When a vacancy–S defect pair (Va<sub>O</sub>–S<sub>O</sub>) in wurtzite ZnO (space group P6<sub>3</sub>mc) (charge 0, Cs symmetry, local vibrational mode: the 2nd highest of 3, in a phonon gap) is calculated with r²SCAN, the kinetic energy distribution (KED) fraction for the S atom in the defect is 0.70, the kinetic energy fraction of the mode localized on a Zn neighbor at 2.28 Å from the defect S is 0.13, the kinetic energy fraction of the mode localized on a Zn neighbor at 2.26 Å from the defect S is 0.06 and the angle between the c axis and the displacement of the defect S atom is 51 deg.
When a vacancy–Si defect pair (Va<sub>O</sub>–Si<sub>Y</sub>) in cubic Y<sub>2</sub>O<sub>3</sub> (space group Ia-3) (charge -1, C1 symmetry, local vibrational mode: the highest of 2, an asymmetric O-Si-O stretch) is calculated with r²SCAN, the kinetic energy distribution (KED) fraction for the Si atom in the defect is 0.32, the fractional contribution to the mode's kinetic energy from the larger contributor of 2 oxygen atoms 1.73 Å from the defect's silicon is 0.30, the fraction of the mode's kinetic energy on an O atom 1.73 Å from the defect's Si (smaller fraction of 2 such atoms) is 0.25 and the tilt of the defect Si atom's oscillation direction away from ⟨110⟩ is 3 deg.